DFT results

## F2 adsorbed on bare Rh(111), coverage 1.01 per nm², reacted: split into 2 × F (on Rh), 1 F-F bond opened
vdW-DF2 results
shortest bond from adsorbate F to surface Rh: 2.26 angstrom